DFT results

Compound	System	Theory	Elevation of W relative to its starting height at an elapsed time of 162.68 fs [Å]	Elevation of W relative to its starting height at an elapsed time of 210.68 fs [Å]	Elevation of W relative to its starting height at an elapsed time of 270.68 fs [Å]
W(110), with half a layer of O in threefold hollows (2×1)	recoil ejection of W from the surface, kick along the outward normal to the W atom, which has 10 W-W and 1 W-O bonds to the surface and lies 1.20 Å below the highest atom, 1.13 nm² cell at 0 K, one trajectory after a recoil of 11.22 eV	r²SCAN molecular dynamics	3.53	4.01	4.51